Calculated properties

AlCuPt2 (P4/mmm), substitutional Cd impurity at the Al site, sublattice concentration 1/8
functional: DFT-PBEsol
electronic density of states near the Fermi level (within about 0.4 eV): 0.239 states/eV per atom

Sn3GeSi2 (010) surface (Cm), 4.2 Å layer with hydrogen surface passivation
functional: DFT-r2SCAN
valence band maximum below the vacuum level: 5.06 eV

wolframite-type TaGaO4, substitutional La impurity at the Ta site, sublattice concentration 1/8
functional: r²SCAN-L
total spin magnetic moment of the cell: 2 μ_B
largest atomic spin magnetic moment: 0.371 μ_B

Cs4HgP2 (R-3m), (11-20) surface, 6.1 Å film
functional: DFT-r2SCAN
EA: 0.83 eV

ZnHg2S3 (100) surface (Cmc21), 18.1-Å-thick slab
functional: DFT-r2SCAN
EA: 4.80 eV

BiPt2Sb (P-6m2), neutral Sb-site vacancy, 32-site supercell
functional: r²SCAN+SOC
electronic density of states near the Fermi level (within about 0.4 eV): 0.479 states/eV per atom

ordered ZrCuGe0.5Si0.5Sb (P-4m2), neutral Zr antisite on the Ge site, 32-atom supercell, referenced to the pure elements
functional: BEEF-vdW
remark: doubtful: it includes the strain energy of another functional's geometry
ΔEf: 1.94 eV

CrV5 (100) surface (Cmmm), 10.4-Å-thick slab
functional: DFT-r2SCAN
theoretical bandgap: 0.00 eV

NiNbTi (010) surface (Ima2), 9.1-Å-thick slab
functional: DFT-r2SCAN
electronic density of states near the Fermi level (within about 0.2 eV): 1.155 states/eV per atom

Zr2ScMg (110) surface (P4mm), 4.5-Å-thick slab
functional: PET-MAD-S 1.6 (machine-learned potential)
specific surface energy: 1.24 J m⁻²

AuNb4SiC2 (P-6m2)
functional: DFT-PBEsol
c33: 311.9 GPa
c44: 109.2 GPa
Poisson's ratio from the Hill-averaged bulk and shear moduli: 0.323
polycrystalline longitudinal sound velocity: 6.046 km s⁻¹
isotropic aggregate VS: 3.091 km s⁻¹
Debye temperature from elastic constants: 426.0 K

MoNbCr2N4 (P3m1)
functional: DFT-PBEsol
formation energy per atom: -0.75 eV atom⁻¹

Ba3CaPd2O6 (C2)
functional: DFT-r2SCAN
conduction-band effective mass: 0.68 m_0

ZnAuYLa (F-43m), neutral La antisite on the Au site, 32-site supercell
functional: r²SCAN+SOC
electronic density of states near the Fermi level (within about 0.4 eV): 0.816 states/eV per atom

TaTe5 (Cmcm)
functional: rVV10
remark: without LO-TO splitting
highest phonon wavenumber at q = 0 (without LO–TO splitting): 187 cm^-1

ordered AlTe0.5Se0.5 (P3m1), substitutional Cd impurity at the Al site (site 2 of 4), sublattice concentration 1/16
functional: rev-vdW-DF2
remark: doubtful: the moment doesn't fit the electron count, so bands are partly filled on this k-mesh
theoretical largest gap near EF: 0.637 eV
theoretical energy separation between the highest filled and lowest empty states: 0.000 eV